Calculated properties

At the RPBE//rev-vdW-DF2 level, the reaction Ru(Me-amd)2* → Ru(CH3NC(CH3)NCH2)(Me-amd)* + H* on Ru(0001) (Me-amd: N,N'-dimethylacetamidinate) shows an activation barrier relative to the adsorbed reactant of 0.57 eV.
At the HSE06 ΔSCF on r2SCAN+rVV10 geometries level, an O atom (in C6H14O3V; bonded to V; accepting an H bond from O) of the adsorbed product of the step O-H* + VO(OiPr)3 → O-VO(OiPr)2* + iPrOH on silanol-terminated SiO₂ (α-cristobalite, (101) face) with 4.9 single ≡Si–OH sites per nm² (coverage 0.61 per nm²) (remark: not checked against measurements; the product may have lower forms) shows a core-level O 1s binding-energy shift (relative to O bonded to V in gaseous VO(OiPr)3) of 0.48 eV.
At the HSE06 ΔSCF on r2SCAN+rVV10 geometries level, a surface Hf atom (bonded to 5 O, and to 2 F of the adsorbate; 0.8 Å below the adsorbate-free surface's top heavy atom) beside reacted WF6 (split into F5W (on Hf and O) and F (on Hf)) on bare m-HfO₂(-111) surface (coverage 0.76 per nm²) (remark: its lab check passed, but had no case like this; its calibration, in a metal, may not carry over; other products may be lower; less sure for a transition metal in a compound) shows a binding energy E_b of the hafnium 4f7/2 level with respect to the vacuum level of the surface without adsorbates (calibrated to one measured line) of 22.18 eV.
At the HSE06 on r2SCAN geometries level, a Ga atom (neighbours O at 1.84, 1.85 and 1.95 Å; H at 1.57 Å; nearest metal Ga at 3.10 Å; 1.57 Å from the defect) at an O vacancy holding one H (charge +1; as H on metal; the missing O was bonded to 2 Ga and 1 Zn; nearest metals Ga at 1.9 Å, Zn at 2.7 Å, Ga at 3.1 Å, Zn at 3.2 Å and Ga at 3.3 Å) in low-density amorphous structure of InGaZnO₄ at 5.24 grams per cubic centimetre (remark: such values missed their lab check; a learned potential made the glass; the sign means little, as η is near 1) shows a NQCC C_Q for Ga-71 of 20.3 MHz and a η_Q of 0.98.
At the r2SCAN with HSE06 band edges level, P-site F (F_P) in cubic BP shows a highest stable charge state of 1 e and a minimum stable charge state of -1 e.
At the optB88-vdW//rev-vdW-DF2 level, CH3CH2CH2CH2 adsorbed on Al-terminated θ-CuAl2(001) (remark: the same calculation in rev-vdW-DF2 missed its lab check) shows an E_form using CH₄ gas and H₂ gas as references of 1.88 eV.
According to DD-RSH-CAM, Al-site Sb (Sb_Al) in cubic ordered In₀.₇₅Al₀.₂₅As [P-43m, No. 215] (an ordered alloy) has a zero-phonon transition energy for hole capture by the q = +1 defect of 0.74 eV, a Franck–Condon shift for hole capture at charge +1 of 0.22 eV, a ⟨ħω⟩ (h⁺ capture, initial q = +1) of 22 meV, a lower limit on the Huang–Rhys factor for hole capture by a center of charge +1 of 9.9, a classical hole capture barrier from the configuration coordinate diagram (initial charge +1) of 0.32 eV and a PL peak position for radiative hole capture by the +1 charge state of 0.53 eV.
At the r2SCAN ΔSCF on HSE06 geometries level, a Hf atom (bonded to 7 O at 2.04 to 2.23 Å; 6.3 Å into the orthorhombic HfO2 from the interface) in a stack of layer of (100)-oriented o-HfO₂ with an amorphous SiO₂ underlayer (remark: atoms' shifts narrowly missed their lab check; one small model of the interface; the frozen core made Hf's shifts 21% too large in test molecules) shows a Hf 4f photoelectron peak shift in binding energy, zeroed at the mean line within the orthorhombic HfO₂ film of -0.01 eV.
According to transition-state theory on r2SCAN+rVV10, the etch step *AlF2 + *O + HF(g) + HF(g) → *AlF2-F + *O-H + HF(g) (HF splitting its H-F bond over AlF2 and O, with a second HF as the proton's relay) on amorphous Al₂O₃ with an areal fluorine density of 7.2 atoms/nm² (at a site with one Al that starts bonded to F at 1.65, F at 1.72, O at 1.79 and O at 1.82 Å, 1.11 nm² cell) (remark: not checked against measurements; a higher saddle may lie on the way; a lower path may exist; one patch of a glass that a learned potential made; one site of one small amorphous model; the barrier may be largely the molecule's release from another site; the products lie above the transition state; the surface is metastable, as it has a lower form) has a log10 k (k in s⁻¹, reaction from the adsorbed state, 25 °C) of -3.8, a log10 k (k in s⁻¹, reaction from the adsorbed state, 250 °C) of 3.6 and a log10 k (k in s⁻¹, reaction from the adsorbed state, 600 °C) of 7.5.
According to optB88-vdW//rev-vdW-DF2, scission of surface-bound Si(CH₃)₂(CHCH₂) into surface-bound Si(CH₃)(CHCH₂) and CH₃ on Cu(111) (remark: the same calculation in rev-vdW-DF2 missed its lab check) has an activation barrier relative to the adsorbed reactant of 1.48 eV.
At the r2SCAN+rVV10 level, the band of the Ti-Cl stretch of Cl bonded to Mo and Ti (one mode per cell) at the reacting site after the step TiCl4 → TiCl3* + Cl* on bare Mo(110) (1.1 nm² cell) (remark: such values missed their lab check in r2SCAN+rVV10; the product may have lower forms) shows an ω_harm of 361 cm-1.